DFT results

Task: estimate the r²SCAN+U result for FeW$_{3}$P$_{6}$O$_{24}$ (#1).
Answer: valence-band effective DOS at 300 K 3.6e+20 cm^-3, VB1–VB2 splitting in the spin channel of the VBM 0.11 eV and magnitude of the VBM offset between spin channels 1.71 eV

Q: What does r²SCAN+U give for Cs3MoF6 (Fm-3m)?
A: The valence-band effective DOS at 300 K is 4.7e+21 cm^-3 and the VB1–VB2 splitting in the spin channel of the VBM is 0.00 eV.

Task: estimate the r²SCAN result for trigonal EuTiSbO6 (P312, No. 149).
Answer: valence-band effective DOS at 300 K 2.5e+20 cm^-3, VB1–VB2 splitting in the spin channel of the VBM 0.01 eV and magnitude of the VBM offset between spin channels 0.30 eV

Task: estimate the r²SCAN+U result for CrGaCuO$_{4}$ (#91).
Answer: valence-band effective DOS at 300 K 5.3e+20 cm^-3, VB1–VB2 splitting in the spin channel of the VBM 0.00 eV and magnitude of the VBM offset between spin channels 0.57 eV